Task: estimate the DFT-r2SCAN result for Ca1 In2 Pd1 Pt1 (space group P4/nmm).
Answer: field gradient Vzz (Pt) -10.1 ×10²¹ V/m² and field gradient's asymmetry (Pt) 0.00

Task: estimate the DFT-r2SCAN result for Eu1 Hg3 (space group P6_3/mmc).
Answer: field gradient Vzz (Hg) 9.26 ×10²¹ V/m² and field gradient's asymmetry (Hg) 0.12

Task: estimate the DFT-r2SCAN result for TlCoFe2Cl8 (space group P-1).
Answer: spin wave stiffness 96 meV Å² and exchange stiffness 0.75 pJ/m

Task: estimate the r²SCAN with spin–orbit coupling result for MnB4 (space group Pnnm).
Answer: orbital moments (spins along b, Mn) -0.009 μB

Q: What does r²SCAN+rVV10 shifted to the HSE06 gap give for Np1 Rb2 Sn1 Te4 (space group P2/m)?
A: The onset of direct absorption at 10 per μm is 2.29 eV.

Q: What does r²SCAN with spin–orbit coupling give for Al1 Co4 Y1 (space group P-6m2)?
A: The orbital moments (spins along c, Y) is -0.025 μB, the orbital moments (spins along c, Al) is -0.001 μB, the orbital moments (spins along a, Y) is -0.019 μB and the orbital moments (spins along a, Al) is -0.002 μB.

Q: What does r²SCAN with HSE06 band edges give for a silicon atom occupying a nitrogen lattice site (SiN) in Hf2 N2 O1 (space group I4/mmm) (in the growth that favours it most)?
A: The formation energy with Fermi level at valence band top (charge +2) is 2.03 eV and the formation energy with Fermi level at valence band top (charge +1) is 4.36 eV.

Task: estimate the DFT-r2SCAN result for ZrTa(PO4)3 (space group R3c) (at 300 K).
Answer: frequency below which heat is carried (50%) 74 cm-1 and frequency below which heat is carried (90%) 238 cm-1

Q: What does r²SCAN with spin–orbit coupling give for F6 K2 Na1 V1 (space group R-3m)?
A: The magnetic anisotropy constant is -0.18 MJ/m³ and the magnetic anisotropy energy is -0.16 meV per magnetic atom.

Q: What does r²SCAN with spin–orbit coupling give for BiMn2Se4 (space group Cmcm)?
A: The magnetic anisotropy constant is 3.08 MJ/m³, the magnetic anisotropy energy is 1.5 meV per magnetic atom, the magnetic anisotropy field is 12 T, the magnetic hardness parameter is 2.97 and the bound on the energy product is 87 kJ/m³.

Q: What does r²SCAN with spin–orbit coupling give for Ni6 Rh1 W1 (space group I4/mmm)?
A: The magnetic anisotropy constant is -0.42 MJ/m³ and the magnetic anisotropy energy is -0.12 meV per magnetic atom.

Task: estimate the DFT-HSE06 result for the carbon-aluminum pair (CO–AlSi) in alpha-quartz silicon(IV) oxide (remark: Al_Si–C_O(-1) is lower with its parts further apart).
Answer: net spin moment (charge -1) 2 μB

Q: What does r²SCAN with spin–orbit coupling give for Mn5 Ti1 V4 (space group P4/mmm)?
A: The orbital moments (spins along a, Ti) is -0.014 μB.

Q: What does r²SCAN+rVV10 give for LiC5N2H3O4(H2O) (2L)?
A: The work of separation is 0.403 J/m², the shear stiffness is 20.5 GPa/nm and the gap between the layers' outermost nuclei is -0.059 Å.

Task: estimate the r²SCAN with spin–orbit coupling result for ordered SnTe0.2Se0.8 (space group C2/m) (remark: The undoped crystal's own electrons and holes change the coefficient by 10 μV/K or more up to 10¹⁸ per cm³ at 300 K, up to 10¹⁹ at 600 K and up to 10²⁰ at 900 K, and the second set's often at heavier doping and lower temperature too. Those values, of which some even have their sign reversed, hang on the gap, and on giving electrons and holes the same relaxation time. r2SCAN usually makes a gap too narrow. HSE06 gives these bands a gap of 0.14 eV).
Answer: undoped Seebeck coefficient with scattering by density of states (300 K) 80 μV/K

Task: estimate the DFT-r2SCAN result for the interface between a-Ca0.7Y0.3O1.15 and 4H-SiC (remark: a learned potential made the glass).
Answer: insulator density 3.580 g/cm³ and insulator's optical permittivity 3.454